First-principles data

## Ir(111), with a quarter layer of O in fcc hollows (2×2), C atom (in CO; bonded to O, and to Ir of the surface) of reacted Cr(CO)6 (split into C4CrO4 (on Ir), CO2 (with O from the slab, with no bond to the surface) and CO (on Ir)), coverage 0.98 per nm²
r²SCAN+rVV10 results
remark: other products may be lower
bond distance R(C–O): 1.15 Å
carbon–iridium bond distance to the surface: 1.84 Å
height along the surface normal, measured from the adsorbate-free slab's topmost heavy atom: 0.8 Å